r2SCAN+rVV10 run on amorphous IGTO (In:Ga:Sn = 78:17:5) (remark: a learned potential made the glass) finished: harmonic heat capacity at 100 K = 0.168 J/(g K), harmonic heat capacity at 150 K = 0.245 J/(g K), harmonic heat capacity at 200 K = 0.303 J/(g K), harmonic heat capacity at 250 K = 0.346 J/(g K), harmonic heat capacity at 300 K = 0.376 J/(g K), harmonic heat capacity at 400 K = 0.414 J/(g K)
r2SCAN+rVV10 run on amorphous germanium-tellurium-sulfur (35 at.% Ge, 15 at.% Te and 50 at.% S) (remark: a learned potential made the glass) finished: harmonic heat capacity at 500 K = 0.396 J/(g K), harmonic heat capacity at 600 K = 0.401 J/(g K)